DD-r2SCANH predicts that Y$_{4}$Sc$_{2}$O$_{9}$ (C2/m) has a computed largest eigenvalue gap in the neighborhood of the Fermi level of 6.552 eV and a computed ε(lowest unoccupied) − ε(highest occupied) of 6.552 eV. DFT (PBEsol) gives a neutral Li interstitial in MgH6Cu3O6Cl2 (P-3m1) (36-atom cell, from the pure elements) a ΔE$_{f}$ of -1.69 eV. HSE03 predicts that Pt$_{7}$Cu$_{5}$ (C2) has a DOS near E$_{F}$ (about ±0.4 eV) of 0.637 states/eV per atom. HSE06 hybrid DFT predicts that Pb$_{3}$CdSeTe$_{3}$ (010) (Amm2) (8.8 Å film) has an avg. NN distance r$_{NN}$ of 2.871 Å, a film thickness t from the outermost nuclear positions of 9.313 Å and a minimum atomic pair distance r$_{min}$ of 2.748 Å.